formula; symmetry; method; computed min. direct gap [eV]
ZnPtO3; R-3; HSE; 3.45